Relaxed structures from a DFT study of In on B's site at the B core of the 30° Shockley partial in BAs (F-43m)

They can include metastable forms and reference structures, such as a clean host or a free molecule. Learned potentials proposed many of the starting structures, and made any amorphous part.

The defect in the dipole's cell (As288B287In), relaxed in r2SCAN:
576
Lattice="18.0959 -16.6167 0.8433 17.1672 16.6167 -0.6945 0 0 13.5337" pbc="T T T"
As 10.555 7.948 -0.274
B 12.534 8.628 -0.171
B 24.257 8.642 -0.208
As 12.557 10.711 -0.152
B 14.58 3.101 -0.06
As 14.53 5.171 -0.116
As 20.399 5.177 -0.092
B 16.486 5.862 -0.093
B 22.337 5.876 -0.135
As 16.468 7.933 -0.105
As 22.318 7.937 -0.144
B 18.423 8.622 -0.099
As 18.43 10.694 -0.075
B 14.533 11.394 -0.085
B 20.382 11.382 -0.093
As 18.509 2.411 -0.022
B 20.443 3.109 -0.047
As 14.583 13.471 -0.014
As 20.41 13.453 -0.038
B 16.557 14.166 0.01
B 12.799 0.333 0.075
B 18.59 0.34 0.063
B 22.628 -2.409 0.206
As 10.906 -0.385 0.151
As 26.328 -3.132 0.303
B 10.939 -2.469 0.256
B 9.051 -5.298 0.404
B 26.61 -5.196 0.435
As 9.054 -3.279 0.399
As 7.09 -5.933 0.501
B 5.181 -2.473 0.611
As 5.229 -0.372 0.744
In 28.613 -2.354 0.756
B 3.346 0.352 0.831
As 34.779 -0.355 0.978
B 32.863 0.355 1.029
As 3.547 2.434 1.009
B 5.552 3.11 1.083
As 5.593 5.187 1.155
As 28.899 0.015 1.252
B 29.118 3.211 1.314
As 29.14 5.254 1.334
B 7.58 5.851 1.317
B 9.566 8.661 1.381
As 9.649 2.365 1.497
As 27.155 2.595 1.516
As 11.566 5.168 1.491
As 23.321 5.196 1.544
B 25.248 5.923 1.451
As 13.523 7.934 1.54
As 25.237 7.968 1.455
As 21.434 2.421 1.644
B 11.609 3.09 1.561
B 23.359 3.13 1.584
As 17.472 5.171 1.609
B 13.534 5.858 1.555
B 19.419 5.863 1.599
As 19.399 7.93 1.588
B 15.488 8.624 1.583
B 21.345 8.621 1.56
As 15.503 10.7 1.61
As 21.345 10.683 1.578
B 17.466 11.391 1.628
As 8.095 -0.562 1.748
As 25.408 -0.285 1.742
B 21.527 0.349 1.724
As 15.576 2.409 1.658
B 17.52 3.102 1.657
As 17.51 13.466 1.692
B 19.466 14.162 1.68
B 17.75 -13.471 1.85
As 13.747 -0.361 1.801
As 19.596 -0.349 1.756
B 9.905 0.314 1.809
B 15.677 0.34 1.767
As 15.791 -14.164 1.862
As 17.797 -11.398 1.91
B 19.758 -10.714 1.925
As 19.773 -8.639 1.949
B 15.865 -7.939 1.947
As 15.847 -5.873 1.934
B 17.792 -5.183 1.92
As 11.912 -3.141 1.95
As 17.743 -3.114 1.869
B 13.836 -2.431 1.885
B 19.684 -2.421 1.865
B 13.917 -10.685 1.965
As 13.919 -8.626 1.98
B 21.736 -7.955 1.988
As 21.724 -5.876 1.97
B 11.944 -5.207 1.992
B 23.684 -5.179 2.028
As 23.604 -3.092 1.978
B 25.535 -2.363 2.005
As 25.69 -8.667 2.133
B 10.021 -7.973 2.083
As 10.014 -5.926 2.088
B 8.071 -2.568 2.081
As 27.675 -5.85 2.196
B 6.12 -5.252 2.217
B 27.142 0.663 2.205
As 6.133 -3.2 2.253
B 29.699 -5.245 2.414
B 6.349 0.317 2.413
As 2.389 -0.361 2.506
B 31.792 -2.441 2.581
B 0.472 0.351 2.557
As 29.877 -3.203 2.684
As 31.918 -0.341 2.719
B 30.071 0.441 2.85
As 6.556 2.385 2.768
As 30.1 2.519 2.971
B 28.166 5.939 3.049
B 8.578 3.027 3.092
As 8.578 5.135 3.054
B 10.555 5.848 3.147
As 10.557 7.945 3.113
B 26.193 3.33 3.17
As 26.199 5.322 3.152
B 22.343 5.875 3.248
As 22.322 7.937 3.238
B 12.543 8.601 3.232
B 24.265 8.632 3.177
As 12.62 2.4 3.302
As 24.323 2.466 3.283
B 14.575 3.098 3.325
B 20.45 3.107 3.335
As 14.528 5.168 3.268
As 20.404 5.176 3.29
B 16.485 5.86 3.291
As 16.47 7.932 3.278
B 18.425 8.623 3.284
As 12.564 10.67 3.26
As 18.435 10.695 3.308
B 14.537 11.39 3.31
B 20.388 11.385 3.289
As 20.425 13.458 3.342
B 18.611 0.342 3.442
B 24.361 0.371 3.383
As 18.515 2.412 3.36
As 14.628 13.473 3.407
B 16.581 14.167 3.42
As 18.704 -14.174 3.529
B 16.756 -2.423 3.549
As 16.679 -0.353 3.463
As 22.471 -0.334 3.454
B 12.741 0.332 3.479
B 20.68 -13.477 3.551
B 14.865 -13.434 3.589
As 14.889 -11.375 3.637
As 20.732 -11.404 3.617
B 16.836 -10.694 3.614
As 16.842 -8.628 3.635
B 18.794 -7.943 3.636
As 18.777 -5.873 3.622
B 14.866 -5.186 3.626
B 20.728 -5.185 3.642
As 14.823 -3.12 3.578
As 20.668 -3.112 3.59
B 10.925 -2.457 3.643
B 22.6 -2.406 3.616
As 10.809 -0.393 3.555
B 22.709 -10.724 3.677
As 22.73 -8.641 3.696
B 12.943 -7.942 3.685
As 12.929 -5.883 3.673
As 11.002 -8.638 3.752
B 24.705 -7.953 3.79
As 24.708 -5.855 3.752
B 9.027 -5.234 3.793
B 26.688 -5.139 3.842
As 9.015 -3.169 3.791
As 26.711 -3.034 3.774
As 7.089 -5.929 3.886
B 5.211 -2.477 3.991
B 27.225 0.599 4.017
As 5.345 -0.39 4.102
B 28.766 -2.386 4.2
B 3.418 0.343 4.185
As 34.764 -0.353 4.393
As 28.991 -0.295 4.435
B 32.845 0.36 4.446
As 3.561 2.429 4.384
B 5.559 3.105 4.454
As 5.599 5.187 4.533
As 27.212 2.543 4.736
B 29.133 3.229 4.674
As 29.142 5.264 4.714
B 7.583 5.852 4.697
B 9.568 8.659 4.768
As 9.623 2.354 4.887
B 11.596 3.078 4.947
As 11.561 5.159 4.877
As 23.317 5.2 4.938
B 13.534 5.844 4.945
B 25.243 5.934 4.872
As 13.527 7.916 4.928
As 25.235 7.975 4.864
B 21.344 8.618 4.942
As 25.522 -0.272 5.006
As 15.58 2.407 5.038
As 21.428 2.423 5.039
B 17.522 3.101 5.038
B 23.351 3.133 4.978
As 17.474 5.17 4.99
B 19.419 5.862 4.981
As 19.4 7.928 4.97
B 15.491 8.617 4.968
As 15.509 10.693 4.995
As 21.343 10.679 4.963
B 17.473 11.388 5.012
B 15.687 0.338 5.135
B 21.51 0.352 5.133
As 17.534 13.463 5.08
B 19.484 14.161 5.065
B 17.753 -13.468 5.241
As 13.764 -0.361 5.165
As 19.585 -0.349 5.16
B 9.798 0.301 5.246
As 15.794 -14.163 5.257
As 17.798 -11.396 5.296
B 13.919 -10.682 5.346
B 19.76 -10.708 5.31
As 19.777 -8.633 5.332
B 15.865 -7.938 5.332
As 15.846 -5.873 5.319
B 17.79 -5.183 5.305
As 11.915 -3.142 5.326
As 17.738 -3.113 5.258
As 23.673 -3.079 5.329
B 13.837 -2.431 5.262
B 19.676 -2.42 5.256
As 13.92 -8.625 5.365
B 21.743 -7.946 5.372
As 21.736 -5.866 5.35
B 11.945 -5.207 5.37
B 23.703 -5.165 5.406
B 25.645 -2.342 5.359
As 25.695 -8.663 5.516
B 10.02 -7.972 5.458
As 10.016 -5.927 5.453
B 8.046 -2.561 5.548
As 27.677 -5.856 5.584
B 6.116 -5.258 5.605
As 6.122 -3.209 5.652
B 29.664 -5.195 5.765
As 29.701 -3.099 5.881
B 31.708 -2.429 5.928
As 8.036 -0.558 5.912
As 2.424 -0.361 5.869
B 6.236 0.336 5.853
B 0.508 0.353 5.923
As 31.813 -0.335 6.12
B 29.859 0.394 6.215
As 6.531 2.397 6.162
As 30.034 2.477 6.333
As 8.574 5.138 6.439
B 28.17 5.925 6.431
B 8.568 3.032 6.479
B 26.267 3.13 6.526
As 26.238 5.212 6.521
B 10.554 5.847 6.53
As 10.556 7.944 6.493
B 22.335 5.877 6.633
As 22.318 7.938 6.624
B 12.535 8.621 6.594
B 24.256 8.645 6.564
As 12.553 10.707 6.614
B 24.509 0.383 6.735
As 12.63 2.399 6.681
As 18.507 2.412 6.745
As 24.347 2.444 6.656
B 14.583 3.094 6.707
B 20.441 3.11 6.72
As 14.535 5.159 6.65
As 20.398 5.178 6.675
B 16.488 5.857 6.674
As 16.474 7.928 6.662
B 18.427 8.619 6.668
As 18.437 10.69 6.692
B 14.531 11.394 6.682
B 20.387 11.381 6.673
As 20.422 13.453 6.729
As 22.555 -0.336 6.814
B 12.799 0.331 6.842
B 18.588 0.342 6.829
As 14.588 13.473 6.754
B 16.565 14.167 6.778
As 18.718 -14.173 6.909
B 20.69 -13.477 6.93
B 16.744 -2.424 6.933
As 10.906 -0.386 6.918
As 16.659 -0.353 6.851
B 14.829 -13.463 6.971
As 14.872 -11.392 7.02
As 20.737 -11.404 6.997
B 16.826 -10.705 6.997
As 16.839 -8.634 7.018
B 18.794 -7.945 7.019
As 18.78 -5.873 7.003
B 14.86 -5.187 7.01
B 20.736 -5.182 7.021
As 14.813 -3.119 6.962
As 20.692 -3.108 6.96
B 10.939 -2.469 7.023
B 22.648 -2.407 6.977
B 22.713 -10.726 7.058
As 10.994 -8.639 7.137
As 22.732 -8.641 7.078
B 12.938 -7.947 7.069
As 12.922 -5.885 7.058
As 24.707 -5.854 7.135
B 24.705 -7.953 7.172
B 9.051 -5.297 7.172
B 26.681 -5.132 7.224
As 9.054 -3.279 7.166
As 26.686 -3.018 7.169
As 7.09 -5.931 7.271
B 5.189 -2.473 7.377
B 28.711 -2.375 7.536
As 5.232 -0.371 7.511
B 3.35 0.353 7.598
As 34.78 -0.354 7.744
B 32.863 0.357 7.794
As 3.55 2.436 7.776
B 5.554 3.111 7.849
As 28.858 -0.295 7.935
As 5.595 5.189 7.921
B 29.114 3.191 8.075
As 29.136 5.241 8.099
B 7.58 5.852 8.082
B 9.567 8.654 8.147
B 25.249 5.918 8.22
As 25.237 7.965 8.225
As 9.649 2.363 8.263
As 27.181 2.525 8.265
B 11.609 3.087 8.328
As 11.567 5.163 8.257
As 23.32 5.196 8.311
B 13.537 5.847 8.316
As 13.529 7.917 8.293
B 15.49 8.619 8.346
B 21.345 8.621 8.328
As 21.346 10.683 8.346
As 15.576 2.407 8.427
As 21.432 2.422 8.41
B 17.52 3.101 8.425
B 23.357 3.129 8.351
As 17.473 5.17 8.377
B 19.418 5.863 8.367
As 19.4 7.929 8.356
As 15.507 10.696 8.37
B 17.47 11.389 8.391
As 17.527 13.465 8.448
B 19.477 14.161 8.442
As 8.096 -0.563 8.516
As 19.592 -0.349 8.52
As 25.395 -0.295 8.514
B 15.676 0.339 8.535
B 21.524 0.35 8.487
As 15.795 -14.169 8.629
B 17.753 -13.471 8.616
As 17.738 -3.115 8.63
B 19.676 -2.422 8.621
As 13.746 -0.361 8.569
B 9.906 0.313 8.575
As 17.797 -11.4 8.676
B 13.912 -10.693 8.731
B 19.759 -10.712 8.691
As 13.916 -8.632 8.747
As 19.775 -8.638 8.714
B 15.861 -7.943 8.713
As 15.844 -5.876 8.699
As 21.73 -5.873 8.732
B 17.789 -5.185 8.684
As 11.911 -3.141 8.718
As 23.653 -3.095 8.715
B 13.834 -2.432 8.652
B 21.739 -7.952 8.753
B 11.943 -5.207 8.76
B 23.692 -5.176 8.789
B 8.073 -2.567 8.849
B 25.611 -2.361 8.767
As 25.693 -8.665 8.898
B 10.019 -7.971 8.851
As 10.013 -5.925 8.857
B 27.166 0.567 8.946
As 27.677 -5.862 8.959
B 6.12 -5.25 8.986
As 6.135 -3.199 9.022
B 29.668 -5.206 9.131
As 29.707 -3.116 9.174
B 6.35 0.317 9.18
B 31.723 -2.44 9.292
As 2.39 -0.361 9.271
B 0.472 0.351 9.321
As 31.908 -0.353 9.471
As 6.556 2.384 9.534
B 30.028 0.351 9.56
As 30.082 2.458 9.705
As 8.578 5.133 9.819
B 28.164 5.933 9.808
B 8.578 3.026 9.858
B 26.207 3.285 9.918
As 26.205 5.292 9.907
B 10.554 5.845 9.912
As 10.555 7.939 9.873
B 24.264 8.632 9.944
As 24.321 2.458 10.045
As 14.528 5.169 10.035
B 22.343 5.874 10.015
As 16.469 7.932 10.045
As 22.322 7.936 10.006
B 12.543 8.596 9.959
As 12.565 10.661 9.97
B 24.349 0.368 10.148
As 12.62 2.4 10.07
As 18.514 2.412 10.127
B 14.575 3.098 10.094
B 20.449 3.107 10.101
As 20.403 5.175 10.058
B 16.484 5.86 10.058
B 18.424 8.623 10.051
As 18.435 10.695 10.074
B 14.535 11.388 10.062
B 20.388 11.385 10.055
As 14.622 13.472 10.118
As 20.425 13.458 10.109
B 16.579 14.165 10.149
As 16.678 -0.353 10.23
As 22.462 -0.338 10.214
B 12.741 0.332 10.247
B 18.61 0.341 10.208
As 18.706 -14.175 10.295
B 14.85 -13.461 10.348
B 20.68 -13.478 10.317
As 14.822 -3.121 10.344
As 20.66 -3.117 10.332
B 16.756 -2.424 10.314
B 22.589 -2.413 10.341
As 10.809 -0.392 10.323
As 14.878 -11.393 10.401
As 20.731 -11.405 10.383
B 16.828 -10.705 10.379
B 22.707 -10.727 10.443
As 16.837 -8.636 10.4
B 18.79 -7.949 10.401
As 12.928 -5.886 10.439
As 18.773 -5.878 10.385
B 14.865 -5.188 10.392
B 20.723 -5.19 10.401
B 10.926 -2.457 10.412
As 11 -8.643 10.516
As 22.727 -8.645 10.461
B 12.941 -7.946 10.45
As 24.701 -5.864 10.515
As 26.684 -3.044 10.538
B 24.701 -7.959 10.555
B 9.027 -5.234 10.562
B 26.679 -5.149 10.598
As 9.016 -3.168 10.56
As 7.089 -5.929 10.654
B 5.211 -2.477 10.759
B 28.749 -2.406 10.833
B 27.226 0.552 10.771
As 5.345 -0.39 10.869
B 3.417 0.342 10.951
As 34.758 -0.356 11.15
As 28.988 -0.325 11.202
B 32.834 0.354 11.206
As 3.559 2.427 11.15
B 5.558 3.102 11.221
As 5.596 5.183 11.299
B 29.13 3.211 11.413
As 27.213 2.509 11.499
As 29.139 5.252 11.466
B 7.581 5.847 11.462
B 9.563 8.651 11.53
As 11.56 5.162 11.643
B 25.247 5.923 11.627
As 25.237 7.968 11.624
As 9.622 2.354 11.654
B 11.596 3.08 11.714
B 23.352 3.131 11.741
As 23.318 5.197 11.702
B 13.53 5.854 11.707
B 19.419 5.863 11.748
As 13.521 7.931 11.685
As 19.398 7.929 11.738
B 15.488 8.622 11.732
B 21.343 8.619 11.71
As 21.341 10.68 11.731
As 25.497 -0.29 11.766
As 15.58 2.409 11.806
As 21.428 2.421 11.803
B 17.522 3.102 11.806
As 17.473 5.172 11.758
As 15.505 10.698 11.756
B 17.468 11.389 11.775
As 17.516 13.464 11.834
B 19.473 14.16 11.826
As 13.764 -0.361 11.932
As 19.583 -0.35 11.925
B 15.687 0.339 11.904
B 21.507 0.349 11.898
As 15.79 -14.168 12.018
B 17.749 -13.472 12.004
As 17.74 -3.115 12.02
B 13.839 -2.431 12.029
B 19.679 -2.422 12.013
B 9.797 0.301 12.013
As 17.794 -11.4 12.061
B 13.916 -10.688 12.109
B 19.755 -10.714 12.075
As 13.918 -8.629 12.129
As 19.771 -8.64 12.097
B 21.733 -7.958 12.136
B 15.863 -7.941 12.097
As 15.845 -5.875 12.084
As 21.72 -5.88 12.112
B 11.946 -5.208 12.137
B 17.79 -5.185 12.07
As 11.916 -3.142 12.093
As 23.591 -3.097 12.052
B 25.514 -2.372 12.059
B 10.021 -7.975 12.222
As 10.016 -5.929 12.219
B 23.677 -5.185 12.163
As 25.688 -8.673 12.281
As 27.667 -5.867 12.338
B 8.045 -2.561 12.316
B 6.114 -5.257 12.372
As 6.119 -3.209 12.42
As 29.84 -3.235 12.363
B 29.689 -5.269 12.475
B 31.755 -2.445 12.644
As 2.419 -0.362 12.633
B 6.235 0.335 12.62
As 8.036 -0.558 12.68
B 0.501 0.349 12.686
As 31.81 -0.34 12.883
As 6.529 2.397 12.929
B 29.879 0.448 12.976
As 30.05 2.516 13.079
B 8.568 3.033 13.246
As 8.573 5.138 13.207
B 28.172 5.92 13.191
B 26.261 3.136 13.286
As 26.237 5.214 13.28
B 10.553 5.851 13.298
As 12.63 2.401 13.449
As 24.346 2.443 13.421
B 24.507 0.381 13.501
As 16.661 -0.353 13.618
As 22.551 -0.338 13.58
As 18.712 -14.178 13.675
B 20.684 -13.483 13.696
B 14.84 -13.446 13.732
As 14.817 -3.12 13.729
As 20.681 -3.109 13.728
B 16.751 -2.424 13.7
As 14.878 -11.382 13.786
As 20.73 -11.413 13.764
B 16.829 -10.7 13.763
B 22.702 -10.74 13.825
As 22.715 -8.663 13.844
As 16.84 -8.631 13.784
B 12.939 -7.947 13.834
B 18.793 -7.945 13.786
As 12.923 -5.886 13.823
As 18.779 -5.874 13.77
B 14.861 -5.188 13.776
B 20.732 -5.184 13.788
As 10.996 -8.643 13.9
B 24.679 -7.989 13.939
As 24.664 -5.91 13.899
